| Crystal | Case | Functional | Remark | Result |
|---|---|---|---|---|
| CoF$_2$ on Co/Si-terminated CoSi(100) | - | rev-vdW-DF2 | some starts fell apart, so it may be short-lived | ΔE$_{ZPE}$ upon adsorption 0.03 eV; Bader net charge Q$_{ads}$ -1.00 e; work function shift on adsorption at 1 adsorbate per 1.17 nm² 0.51 eV; top harmonic vibrational frequency of the adsorbed species 441 cm-1 |
| gaseous Rh(allyl)(CO)2 | name: (allyl)dicarbonylrhodium | ωB97M-V//ωB97X-D3(BJ) | - | E(cation//cation) − E(cation//neutral) -0.28 eV |
| amorphous In-Ga-Zn oxide (In:Ga:Zn = 1:1:2) | Zn atom (bonded to 4 O; 2.59 Å from the defect) at interstitial H (charge +1; as a hydroxyl; nearest metals Ga at 2.4 Å, Zn at 2.5 Å, Zn at 2.6 Å, Zn at 2.8 Å and Ga at 2.9 Å) | r2SCAN | not checked against measurements; a learned potential made the glass; without the cell's charged background, about 0.2 eV higher per unit of positive charge; with the core hole its sign may differ | Zn 1s BE shift (initial state only) vs. mean Zn BE of the defect-free film 0.45 eV; initial-state contribution to the Zn 1s binding energy shift, referenced to the same atom with no defect present 0.44 eV |
| non-crystalline InGaZnO$_4$ | In atom (neighbours O at 2.06, 2.09, 2.12 and 2.22 Å; H at 1.82 Å; nearest metal In at 3.20 Å; 1.82 Å from the defect) at an O vacancy holding two H (charge 0; as one H on metal and a hydroxyl; the missing O was bonded to 3 In; nearest metals In at 2.0 Å, In at 2.1 Å, In at 2.3 Å, Zn at 3.0 Å and Zn at 3.2 Å) | HSE06 ΔSCF on r2SCAN geometries | not checked against measurements; a learned potential made the glass; it may ionize in a larger cell; includes a lasting rearrangement of the glass | ΔBE(In 3d) relative to the In mean in the defect-free film -0.12 eV |
| bare TiN(100) | reaction MoCl5 → MoCl4* + Cl* at a full inhibitor layer of bis(dimethylamino)dimethylsilane (bound by SiMe2(NMe2)2 → SiC4H12N* + C2H6N*; 1.1 per nm²), 1.78 nm² cell | rev-vdW-DF2//r2SCAN+rVV10 | not checked against measurements; other bonds change too | adsorbed-product state energy with respect to the isolated reactants -3.74 eV |
| SiI3OCH(CH2N(CH3)2)(CH3) adsorbed on Ni/Si-terminated NiSi(111) | - | rev-vdW-DF2 | - | d(N_ads–Si_surf), shortest 2.08 Å; d(I_ads–Si_surf), shortest 3.01 Å; length of the C–C bond in the adsorbed state 1.52 Å; longest C–N bond in the adsorbed species 1.51 Å; length of the C–O bond in the adsorbed state 1.45 Å; length of the O–Si bond in the adsorbed state 1.64 Å |
| a-SiO$_2$ (4.1 Si-CH$_3$/nm²) | C atom (in a molecule with no bond to the surface; bonded to 2 H, N and C) of intact adsorbed (3-aminopropyl)triethoxysilane, adsorbed at an areal density of 0.69/nm² | PBEsol ΔSCF on r2SCAN+rVV10 geometries | its lab check passed, but had no case like this; one small patch, and a learned potential made the glass | C 1s binding energy (referenced to the vacuum level of the adsorbate-free surface, calibrated to one measured line) 289.92 eV |
| iPrOH adsorbed on Si0.5Ge0.5(100)-(2×1), with one Cl on each dimer atom | coverage 0.82 per nm², intact | r2SCAN+rVV10 | one random arrangement of the alloy | sum of the net atomic Bader charges over the adsorbate -0.02 e; adsorption-induced vacuum level shift -0.41 eV |
| non-crystalline Ga$_2$O$_3$ | O atom (bonded to 2 Ga at 1.78 Å), sample 2, generated by quenching, no defect introduced | LAK on r2SCAN geometries | such values missed their lab check; a learned potential made the glass | ¹⁷O C_Q 4.54 MHz |
| Ru(0001)-p(2×2)-O (θ = 1/4, hcp sites) | surface Ru atom (bonded to H and 9 Ru; 1.2 Å below the adsorbate-free surface's top heavy atom) beside intact adsorbed trimethyl(pyrrolidino)silane, adsorbed at an areal density of 0.99/nm² | r2SCAN ΔSCF on r2SCAN+rVV10 geometries | its lab check passed, but had no case like this | Ru 3d5/2 core-electron binding energy (CEBE) from E$_F$ on a scale anchored to one measured line 279.56 eV; binding energy offset of the ruthenium 3d5/2 photoemission peak from the substrate's own peak -0.44 eV; initial-state component of the Ru 3d5/2 binding energy shift with respect to the substrate line -0.41 eV; Ru 3d5/2 final-state shift vs. the substrate line -0.03 eV |
| non-crystalline Al$_2$O$_3$ with 7.2 surface OH groups per square nanometer | reaction O-H* + MoO2Cl2 → O-MoO2Cl* + HCl at a full inhibitor layer of hexamethyldisilazane (bound by SiMe3(NHSiMe3) + H* → SiC3H9* + SiC3H11N; 2.7 per nm²), less one molecule per cell,, 1.11 nm² slab cell, gas phase at 10 Pa | transition-state theory on r2SCAN+rVV10 | not checked against measurements; one patch of a glass that a learned potential made; the slab has a lower form; with estimated vibrations | log10(k$_{des}$/s⁻¹) of the gaseous product at 400 °C 12.8; log10 of the reaction probability at 400 °C -4.2 |
| extra In atom in fluorosilicate glass (SiOF) with 7% F | net charge +2, Fermi energy at midgap, cell average over ground-state sites | r2SCAN | not checked against measurements; the glass is a bond-switching model | solution energy with respect to elemental bulk In 3.78 eV; dissolution energy with respect to a free In atom 1.38 eV |
| gas-phase Mo(C$_2$H$_4$)(CO) fragmentation yielding Mo(CO) and C$_2$H$_4$ | - | PBE0-D3(BJ)//ωB97X-D3(BJ) | not checked against measurements; a ground state's spin is unsure | bond strength (BDE, 0 K) 1.66 eV |
| a-Si$_3$N$_4$ with 4.3 NH$_2$/nm² and 4.3 NH/nm² | reaction N-H* + Ta(NtBu)(NMe2)3 → N-Ta(NtBu)(NMe2)2* + HNMe2 (Ta(NtBu)(NMe2)3 = (tert-butylimido)tris(dimethylamido)tantalum), lateral cell area: 1.16 nm² | HSE06-D3(BJ)//r2SCAN+rVV10 | r2SCAN+rVV10 missed its lab check on barriers; crowded by its periodic images; its edge-sharing tetrahedra may be unusually reactive; one patch of a glass that a learned potential made; the slab has a lower form | ΔE‡ (from the adsorbed state) 0.57 eV; ΔE$_{TS}$ (vs. separated reactants) -0.72 eV |
| conversion of adsorbed CH$_3$OH and adsorbed bromine into adsorbed CH$_3$O and adsorbed HBr on Mo(321) | - | rev-vdW-DF2 | this method missed its lab check | activation barrier with respect to the separately adsorbed reactants 1.18 eV |
| clean RuAl(110) slab | surface Ru atom (bonded to 6 Al and 4 Ru, and to C of the adsorbate; 0.2 Å above the adsorbate-free surface's top heavy atom) beside reacted CF3 (split into CF (on Ru) and 2 × F (on Al and Ru)), adsorbed at an areal density of 1.00/nm² | r2SCAN ΔSCF on r2SCAN+rVV10 geometries | its lab check passed, but had no case like this; its calibration, in a metal, may not carry over; other products may be lower | Ru 3d5/2 core-electron binding energy (CEBE) from E$_F$ on a scale anchored to one measured line 279.93 eV |
| clean Si(100)-p(2×2) with buckled dimers | surface Si atom (bonded to 3 Si, and to Cl of the adsorbate; 0.3 Å below the adsorbate-free surface's top heavy atom; one of 2 alike) beside reacted ZrCl4 (split into Cl2Zr (on Si) and 2 × Cl (on Si)), adsorbed at an areal density of 0.85/nm² | PBEsol ΔSCF on r2SCAN+rVV10 geometries | its lab check passed, but had no case like this; other products may be lower | Si 2p3/2 binding energy (referenced to the vacuum level of the adsorbate-free surface, calibrated to one measured line) 105.10 eV; binding energy offset of the silicon 2p3/2 photoemission peak from the substrate's own peak 0.76 eV |
| bare Co(0001) surface | ordered monolayer of the thiol C4H10S (R-SH → RS* + ½ H2, R = butyl), coverage 5.44 molecules nm⁻², 2 per surface cell | optB88-vdW on rev-vdW-DF2 geometries | not checked against measurements | energy change per molecule on reaction of the gas with the uncoated surface (negative if energy is released) -2.04 eV |
| diamond-cubic germanium | $\mathrm{Si_{Ge}}$–$\mathrm{O_{i}}$ complex, at the measured lattice, charge 0, atom: O with 1 Si at 1.61 Å and 1 Ge at 1.79 Å, part of the defect | r2SCAN | - | QTAIM atomic charge of O in the ground state -1.48 e |
| aqueous cleavage of the Zn-O bond of Zn(OH)(H2O)2-OZn(OH)(H2O)2 (a cluster model of an oxide of In, Ga, Zn or Sn, such as IGZO or ITO) by H2O2 (keeping its O-O bond) | 3 extra explicit H2O, [etchant] = 1 M, incoming ligand coordinates to the metal first | r2SCAN-D4/SMD//B3LYP-D4 | this method missed its lab check; the change with temperature is unreliable; the metal has fewer neighbors than in many solids, so may react far more easily than its film; the metal may hold too few waters; ωB97M-V's barriers on metals are below measured ones; forms with a further bridge, which can be much lower, were left out | decadic logarithm of the Eyring–Polanyi rate per bond in s⁻¹ at 80 °C with etchant at 1 mol dm⁻³ 9.0 |
| Ta5 cluster on Cu(111) | most stable 3D or vertical isomer | r2SCAN+rVV10 | - | shortest Ta-Ta internuclear distance in the cluster 2.54 Å; distance to the nearest surface Cu atom 2.52 Å; net atomic charge summed over the cluster, Bader method 1.54 e; net Hirshfeld spin moment of the cluster 0.0 μ_B; E$_{adh}$ (vs. isolated cluster at its as-adsorbed geometry, positive if bound) 10.33 eV |
| freestanding HfO$_2$ membrane with (101) faces and 6 cation layers, derived from the polar oIII polymorph (Pca2_1) | polar axis: c, adsorbates: none | r2SCAN+rVV10 | this method missed its lab check; it may have no barrier to the lower form; only metastable | cation interlayer relaxation Δd_1,2 vs. bulk (counted from the P+ surface) -0.3 %; cation interlayer relaxation Δd_2,3 vs. bulk (counted from the P+ surface) -3.9 %; cation interlayer relaxation Δd_3,4 vs. bulk (counted from the P+ surface) -3.5 %; cation interlayer relaxation Δd_4,5 vs. bulk (counted from the P+ surface) 8.9 %; cation interlayer relaxation Δd_5,6 vs. bulk (counted from the P+ surface) -12.1 % |
| clean W(110) surface | inhibitor layer of trimethoxy(propyl)silane (bound by Si(nPr)(OMe)3 → SiC5H13O2* + CH2O* + ½ H2), lateral cell area 1.48 nm², 0.7 molecules per square nanometre | r2SCAN+rVV10 | - | mean Si–W bond distance between adsorbate and surface 2.49 Å; mean O–W bond distance between adsorbate and surface 2.19 Å; average Bader charge on each molecule's largest adsorbed fragment -0.38 e; change in the cell's dipole moment from the uninhibited surface (positive if its positive end points outward) 0.96 e Å |
| non-crystalline Ta$_2$O$_5$ with 4.7 surface OH groups per square nanometer | H2 adsorbed on a full inhibitor layer of (dimethylamino)trimethylsilane (bound by SiMe3(NMe2) + H* → SiC3H9* + C2H7N; 3.9 per nm²), lateral cell area: 1.27 nm² | transition-state theory on r2SCAN+rVV10 | this method missed its lab check on layers' densities and losses; one patch of a glass that a learned potential made; the slab has a lower form | log10 A (s⁻¹), molecular desorption, 250 °C 12.2; log10 of the rate coefficient for molecular desorption in s⁻¹ at 150 °C 12.5; log10 of the rate coefficient for molecular desorption in s⁻¹ at 250 °C 12.5; log10 of the rate coefficient for molecular desorption in s⁻¹ at 350 °C 12.4; log10 of the rate coefficient for molecular desorption in s⁻¹ at 450 °C 12.3 |